Calculated properties

compound	space group	theory	formation energy per atom [eV per atom]
orthorhombic FeSbOF6	Imma, #74	r²SCAN+U	-2.3